{"formula": "Cu6CoO8", "sg": "Fm-3m", "xc": "r2SCAN+U", "site moments (Cu) [μB]": 0.47, "site moments (Co) [μB]": -2.60, "site moments (O) [μB]": 0.10}
{"formula": "TiMnRu2", "sg": "P4/mmm", "xc": "DFT-r2SCAN", "site moments (Ti) [μB]": -0.10, "site moments (Mn) [μB]": 3.48}